DFT (PBE) run on Na2TaNbO6 (P4/m) (remark: doubtful: it includes the strain energy of another functional's geometry) finished: ΔH_mix relative to NaNbO3 (P4/mbm) and NaTaO3 (P4/mbm) = 0.372 meV atom⁻¹